Simulation summary

compound	symmetry	system	method	remark	result
YScInN3	Pmmn	-	PET-OMat-S (machine-learned potential)	without LO-TO splitting	highest phonon wavenumber at q = 0 (without LO–TO splitting) 572 cm⁻¹
Nb2FeZn	Cmmm	-	r²SCAN	-	density of states within about 0.4 eV of the Fermi energy 0.847 states/eV per atom
orthorhombic Sb2S3	-	substitutional Be impurity at the Sb site (Be_{Sb}) (5-fold site), site fraction 1/16	r2SCAN+rVV10	-	unit-cell edge length a 11.46 Å; lattice constant b 3.794 Å; c 11.21 Å; relative change in volume per atom -1.295 %
(11-20) Ni2CuIn2 surface	P3m1	film 6.3 angstroms in thickness	GGA-PBEsol	-	density of states within about 0.2 eV of the Fermi energy 0.619 states/eV per atom
Sr2CaAg6	P6/mmm	-	r²SCAN	-	unit-cell edge length a 8.224 Å; c 3.943 Å; volumetric mass density 6.202 g/cm3; average nearest-neighbour interatomic distance 2.941 Å; minimum atomic pair distance r_min 2.723 Å
Y3Lu3Ru4Ni2	I4/mmm	-	GGA-PBEsol	-	bulk modulus B_0 120 GPa
Be2SeTe	I-42d	-	SevenNet-l3i5 (machine-learned potential)	-	Voigt–Reuss–Hill shear modulus 35.07 GPa; Young's modulus (Voigt–Reuss–Hill average) 87.16 GPa; single-crystal elastic constant C11 89.14 GPa; single-crystal elastic constant C12 39.56 GPa; single-crystal elastic constant C13 40.18 GPa; single-crystal elastic constant C33 90.10 GPa
(100) Ti2NbCN2 surface	I4mm	film 9.1 angstroms in thickness	BEEF-vdW	-	E_vac − E_F 3.59 eV
FePS	P2_1/c	substitutional Si impurity at the P site (Si_{P}), x_Si = 25%	r²SCAN	-	net μ_spin per cell 1 μB; maximum atom-resolved spin moment 1.178 μB
NiSn6Bi	C2/m	-	r2SCAN+rVV10	-	V/N 28.4 A^3/atom
Mg3RhPt2	P-3m1	neutral Pt on the Mg site (Pt_{Mg}) (next to 7 Pt and 1 Rh), 48-site supercell	HSE	-	density of states within about 0.4 eV of the Fermi energy 0.213 states/eV per atom
Ta5C2N3	P-6m2	neutral N self-interstitial (N_{i}), 40-site supercell	HLE17	-	density of states within about 0.4 eV of the Fermi energy 0.293 states/eV per atom
ScZn2BiO6	R3	substitutional Au impurity at the Zn site (Au_{Zn}) (site 2 of 2), site fraction 1/8	HSE	doubtful: it includes the strain energy of another functional's geometry	substitution energy E_sub 5.20 eV
Fe9PtNi2	P4/mmm	substitutional Ag impurity at the Fe site (Ag_{Fe}) (next to 8 Fe), site fraction 1/18	optB88-vdW	-	density of states within about 0.4 eV of the Fermi energy 1.358 states/eV per atom; spin polarization near E_F -14.18 %; maximum atom-resolved spin moment 2.531 μB
(100) Nb8V2Mo surface	C2/m	film 15.1 angstroms in thickness	r2SCAN+D3(BJ)	-	surface energy γ 3.21 J/m2
PdAu3Cu2In3	P-62m	-	GGA-PBEsol	-	V/N 16.8 A^3/atom
NbV2Ga2	C2/m	(001) surface, 14.5 Å film	vdW-DF-C09	doubtful: it includes the strain energy of another functional's geometry	surface energy γ 2.94 J/m2
Mg2TeSe	P4/mmm	-	MS1	-	absorption edge at α = 10 μm⁻¹ 3.338 eV; reflectance R at λ = 589 nm 23.43 %; refractive index at a wavelength of 589 nm 2.876; extinction coefficient at 589 nm 0.012; refractive index at a wavelength of 193 nm 2.246; extinction coefficient at 193 nm 2.419
(10-10) Ca3RhIn3Ge2 surface	P-62m	film 6.3 angstroms in thickness	r2SCAN+D3(BJ)	-	surface energy γ 1.19 J/m2
(110) VNiGe surface	P2_1/m	film 11.3 angstroms in thickness	LDA	-	density of states within about 0.2 eV of the Fermi energy 0.886 states/eV per atom
Rb2NbO3F	-	(100) film, ≈10 Å thick, Rb → Na substitution at the outermost Rb sites	GGA-PBEsol	-	calculated lowest direct band-gap energy E_dir 1.628 eV
Ag2HgSnSe2Te2	Fmm2	Bi substituting for Sn, 1 in 4	r²SCAN	-	unit-cell edge length a 8.787 Å; lattice constant b 8.986 Å; c 12.71 Å; average distance from the impurity site to the 4 nearest atoms 2.893 Å; relative change in volume per atom 1.058 %
(001) YMoO3 surface	Pnma	film 10.4 angstroms in thickness	GGA-PBEsol	not the ground state; doubtful	E_vac − E_F 3.66 eV
Ti10Ga6N	P-31m	substitutional Sn impurity at the Ti site (Sn_{Ti}) (site 1 of 3), site fraction 1/20	r²SCAN	-	density of states within about 0.4 eV of the Fermi energy 0.830 states/eV per atom